Computed values

| formula | system | functional | remark | result |
|---|---|---|---|---|
| bare Ge(100) slab with p(2×2) dimer buckling | C atom (in C2H6N; bonded to 3 H and N; one of 2 alike) of the adsorbed product of the step ZrCp(NMe2)3 → Zr(C5H5)(NMe2)2* + NMe2*, coverage 0.78 per nm² | r2SCAN on r2SCAN+rVV10 geometries | the product may have lower forms | ground-state QTAIM charge of C 0.37 e; final-state Bader charge of C, including the core-hole charge -0.75 e; adsorbate Bader electron gain in the core-hole state (overstates charge transfer) 0.17; initial-state ΔBE(C 1s) range across like atoms (max − min) 0.15 eV |
| amorphous SiO2 slab with 2.1 –OSiMe3/nm² and 2.1 OH/nm² on its surface | C atom (in C2HF3O2; bonded to 2 O and C, and to C of the surface) of reacted CF3COOH (turned into C3H4F3O2 (with CH3 from the slab, on Si)), coverage 0.69 per nm² | r2SCAN on r2SCAN+rVV10 geometries | one small patch, and a learned potential made the glass; the surface is metastable, as it has a lower form; other products may be lower | ground-state QTAIM charge of C 1.17 e; final-state Bader charge of C, including the core-hole charge 0.04 e; adsorbate Bader electron gain in the core-hole state (overstates charge transfer) 0.61 |
| β-Si3N4(0001) with 6.0 NH2 and 6.0 NH per nm² | C atom (in a molecule with no bond to the surface; bonded to N and 3 C; one of 2 alike) of intact adsorbed SiH2(NHtBu)2, coverage 0.67 per nm² | r2SCAN on r2SCAN+rVV10 geometries | - | ground-state QTAIM charge of C 0.46 e; final-state Bader charge of C, including the core-hole charge -0.67 e; adsorbate Bader electron gain in the core-hole state (overstates charge transfer) 0.06 |
| Ru(0001), with a quarter layer of O in hcp hollows (2×2) | C atom (bonded to 3 H and N) of intact adsorbed HNEtMe, coverage 0.99 per nm² | r2SCAN on r2SCAN+rVV10 geometries | - | ground-state QTAIM charge of C 0.27 e; final-state Bader charge of C, including the core-hole charge -0.82 e; adsorbate Bader electron gain in the core-hole state (overstates charge transfer) 0.32 |
| hydroxylated monoclinic HfO2(001), with 7.6 bridging OH per nm² | C atom (bonded to H, N and C; one of 2 alike) of intact adsorbed pyridine, coverage 0.95 per nm² | r2SCAN on r2SCAN+rVV10 geometries | - | ground-state QTAIM charge of C 0.49 e; final-state Bader charge of C, including the core-hole charge -0.71 e; adsorbate Bader electron gain in the core-hole state (overstates charge transfer) 0.14; initial-state ΔBE(C 1s) range across like atoms (max − min) 0.20 eV |
| Si(100)-(2×1) with every dimer capped by one OH and one H, the OH groups aligned on one side of the row | C atom (in a molecule with no bond to the surface; bonded to 3 H and Si; one of 6 alike) of intact adsorbed SiMe3(NHSiMe3), coverage 0.85 per nm² | r2SCAN on r2SCAN+rVV10 geometries | the surface is metastable, as it has a lower form | ground-state QTAIM charge of C -0.68 e; final-state Bader charge of C, including the core-hole charge -1.38 e; adsorbate Bader electron gain in the core-hole state (overstates charge transfer) 0.06; initial-state ΔBE(C 1s) range across like atoms (max − min) 0.31 eV |
| clean (100)-oriented TiN surface | C atom (in C9H24N3Zr; bonded to 2 H, N and C; C-N 1.47 Å, C-C 1.52 Å) of the adsorbed product of the step Zr(NEtMe)4 → Zr(NEtMe)3* + NEtMe*, coverage 0.86 per nm² | r2SCAN on r2SCAN+rVV10 geometries | the product may have lower forms; the hole is probably overscreened in this small cell | final-state Bader charge of C, including the core-hole charge -0.75 e; adsorbate Bader electron gain in the core-hole state (overstates charge transfer) 0.69 |
| AlN(10-10), with one OH on each top Al and one H on each top N | C atom (bonded to 3 H and Al; one of 3 alike) of intact adsorbed AlMe3, coverage 1.08 per nm² | r2SCAN on r2SCAN+rVV10 geometries | the surface is metastable, as it has a lower form | ground-state QTAIM charge of C -0.62 e; final-state Bader charge of C, including the core-hole charge -1.34 e; adsorbate Bader electron gain in the core-hole state (overstates charge transfer) 0.07; initial-state ΔBE(C 1s) range across like atoms (max − min) 0.50 eV |